HfO4Zr [Pc, No. 7], complex of Ga substituting for Hf and Ta substituting for Hf, polar orthorhombic phase, Hf and Zr in alternate (001) planes, charge +1, spin 1/2, about C1 symmetry, nucleus: Ta with 7 O at 1.92 to 2.27 Å, part of the defect, 4.22 Å from the atom with the most spin / DD-PBE0 on HSE06 geometries (remark: transition-metal guests' couplings missed their lab check; a lower, rearranged state exists; the PAW potential made test molecules' isotropic parts too large; the isotropic part lacks core polarization) / isotropic hyperfine interaction parameter for tantalum-181: 0.21 MHz
monoclinic HfO2, complex of In substituting for Hf and Ta substituting for Hf, charge -1, spin 1/2, about C1 symmetry, nucleus: Ta with 7 O at 2.01 to 2.23 Å, part of the defect and with the most spin / DD-PBE0 on HSE06 geometries (remark: transition-metal guests' couplings missed their lab check; much of the isotropic part may be the PAW potential's error; the PAW potential made test molecules' isotropic parts too large; the orbital term is left out, and may be large; the isotropic part lacks core polarization) / isotropic hyperfine interaction parameter for tantalum-181: -532 MHz